When Si: the Si(001) surface with 1 B, 1 Cl and 2 H added, structure c2870d is calculated with DFT (r2SCAN), the energy difference ΔE with respect to the starting configuration is -4.87 eV.